With transition-state theory on HSE06-D3(BJ)//r2SCAN+rVV10, we obtain for the reaction O-H* + MoO2Cl2 → O-MoO2Cl* + HCl at a full inhibitor layer of butylamine (bound by BuNH2 + OH* → C4H10N* + H2O; 3.6 per nm²), less one molecule per cell, on non-crystalline Al2O3 with 7.2 surface OH groups per square nanometer (1.11 nm² supercell, gas pressure 10 Pa) (remark: not checked against measurements; one patch of a glass that a learned potential made; the separated products may be too high; the slab has a lower form; with estimated vibrations) a k_B T² d ln k_des/dT for the gaseous product at 400 °C of 0.65 eV and a log10 of the desorption rate constant of the gaseous product in s⁻¹ at 400 °C of 10.8.